DFT results

r2SCAN+rVV10 gives Y2SiS in R-3m a density ρ of 4.27 g/cm³, a formation energy with respect to competing phases of 59 meV per atom, an E_coh per atom of 5.75 eV per atom and an electronic DOS g(EF) of 0.21 per eV per atom.
DFT-r2SCAN predicts that Ba3Ta3O10 in #12 has a density ρ of 7.83 g/cm³, a formation energy with respect to competing phases of 39 meV per atom, an E_coh per atom of 6.88 eV per atom and an electronic DOS g(EF) of 0.21 per eV per atom.
DFT-r2SCAN predicts that MoGa2 in #70 has a density ρ of 8.61 g/cm³, a formation energy with respect to competing phases of 84 meV per atom, an E_coh per atom of 3.87 eV per atom and an electronic DOS g(EF) of 0.41 per eV per atom.
r2SCAN+rVV10 gives Cs12Ag5BiCuV5Te20Se4 in #22 a density ρ of 5.06 g/cm³, a formation energy with respect to competing phases of 87 meV per atom and an E_coh per atom of 3.18 eV per atom.
DFT-r2SCAN gives Cs2BeSiTe2Se2 in C2 a density ρ of 4.05 g/cm³, a formation energy with respect to competing phases of 26 meV per atom and an E_coh per atom of 3.36 eV per atom.
DFT-r2SCAN predicts that AcCoC2 in Amm2 has a density ρ of 8.78 g/cm³, a formation energy with respect to competing phases of 24 meV per atom, an E_coh per atom of 6.04 eV per atom and an electronic DOS g(EF) of 0.31 per eV per atom.
optB86b-vdW gives bismuthyl nitrate (BiO(NO3)) in #54 a density ρ of 6.30 g/cm³ and a formation energy with respect to competing phases of -33 meV per atom. In the lab, BiO(NO3) (phase not stated) shows a density of 4.93 g/cm³ (298 K).
DFT-r2SCAN gives Mg8Si7PoF48 in P-1 a density ρ of 3.41 g/cm³, a formation energy with respect to competing phases of 21 meV per atom and an E_coh per atom of 4.90 eV per atom.
DFT-r2SCAN predicts that Ca3Y2SiS4 in #12 has a density ρ of 3.21 g/cm³, a formation energy with respect to competing phases of 122 meV per atom and an E_coh per atom of 5.11 eV per atom.
DFT-r2SCAN gives SrIr4Al2Si2 in #123 a density ρ of 11.33 g/cm³, a formation energy with respect to competing phases of 37 meV per atom, an E_coh per atom of 6.16 eV per atom and an electronic DOS g(EF) of 0.18 per eV per atom.
r2SCAN+rVV10 predicts that Sr8Ni11Rh in #164 has a density ρ of 4.81 g/cm³, a formation energy with respect to competing phases of 8 meV per atom, an E_coh per atom of 3.81 eV per atom and an electronic DOS g(EF) of 0.59 per eV per atom.
DFT-r2SCAN predicts that Gd8Y4Al17Si3O45N3 in #1 has a density ρ of 5.52 g/cm³, a formation energy with respect to competing phases of 26 meV per atom and an E_coh per atom of 6.70 eV per atom.
DFT-r2SCAN gives SrAg4PdAl4Si4O18 in #141 a density ρ of 3.33 g/cm³, a formation energy with respect to competing phases of 194 meV per atom and an E_coh per atom of 5.47 eV per atom.
DFT-r2SCAN predicts that CsRb2Bi2ScO6 in #164 has a density ρ of 5.79 g/cm³ and an E_coh per atom of 4.23 eV per atom.
r2SCAN+rVV10 gives BaLa2Pt2Ga3 in #166 a density ρ of 7.98 g/cm³, an E_coh per atom of 4.93 eV per atom and an electronic DOS g(EF) of 0.768 per eV per atom.
DFT-PBEsol gives CsSc2PaS4 in #166 a density ρ of 5.68 g/cm³, a formation energy with respect to competing phases of 21 meV per atom and an electronic DOS g(EF) of 0.45 per eV per atom.
PBE0 gives Ca18Mg5PtO24 in #2 a density ρ of 3.82 g/cm³ and a formation energy with respect to competing phases of 104 meV per atom.
DFT-r2SCAN predicts that Zn19Hf20N40 in Cm has a density ρ of 9.18 g/cm³, a formation energy with respect to competing phases of 78 meV per atom and an E_coh per atom of 5.50 eV per atom.
DFT-r2SCAN predicts that α-tungsten monoboride in #141 has a density ρ of 15.63 g/cm³, a formation energy with respect to competing phases of -62 meV per atom, an E_coh per atom of 7.46 eV per atom and an electronic DOS g(EF) of 0.28 per eV per atom. In experiments on it, the density is 15.74 g/cm³ (δ, tetragonal) and the cohesive energy is 7.73 eV per atom (tetragonal, atomization energy from thermochemical data at 298 K).
DFT-r2SCAN predicts that RbK3Cu12Se8 in P-3m1 has a density ρ of 4.28 g/cm³, a formation energy with respect to competing phases of 35 meV per atom and an E_coh per atom of 3.43 eV per atom.
DFT-r2SCAN predicts that U3Hf5C8 in #12 has a density ρ of 12.92 g/cm³, a formation energy with respect to competing phases of 36 meV per atom, an E_coh per atom of 7.56 eV per atom and an electronic DOS g(EF) of 0.43 per eV per atom.
DFT-r2SCAN gives BaCu2SnSeS3 in #40 a density ρ of 4.82 g/cm³, a formation energy with respect to competing phases of 3 meV per atom and an E_coh per atom of 4.00 eV per atom.
DFT-r2SCAN gives NaHf5Ta3Sb4S24 in P312 a density ρ of 4.86 g/cm³ and an E_coh per atom of 4.89 eV per atom.
DFT-r2SCAN gives Fe12CN2 in #15 a density ρ of 7.35 g/cm³, a formation energy with respect to competing phases of 89 meV per atom, an E_coh per atom of 4.85 eV per atom and an electronic DOS g(EF) of 0.53 per eV per atom.